Computed values

adsorbed tungsten cluster of 2 atoms on clean monoclinic WO3(001), unreacted with the surface / HSE06+D3(BJ)//r2SCAN+rVV10 (remark: the same calculation in r2SCAN+rVV10 missed its lab check; an atom lies within the surface; may include a change of the surface itself; rests on an intact structure that is metastable against reacting with the surface) / E(heaped or upright) − E(flat-lying): -0.06 eV